[PBEsol] rhombohedral TaBiBa2O6, +2% (10-10) biaxial strain (remark: doubtful: two programs disagree under PBEsol): static k value = 114.6
[r2SCAN] MgZn7O8 in P3m1, -3% biaxial strain in the (0001) plane: static k value = 8.0
[r2SCAN] GaBiF6 in R-3, no. 148: static k value = 9.8
[r2SCAN] Sr2OBrI in C2/m: static k value = 6.5
[r2SCAN] rock-salt CaO in Fm-3m: static k value = 14.0; vs lab value: static permittivity = 12 (NaCl type)
[PBEsol] ordered MgS0.5Se0.5 in I-42d, no. 122: static k value = 7.0
[PBEsol] LiScPb2O6 in R3, +1.6% uniaxial strain along [11-20] (remark: doubtful): static k value = 19.1
[PBEsol] NaRhSe2 in P-3m1 (remark: doubtful): static k value = 17.2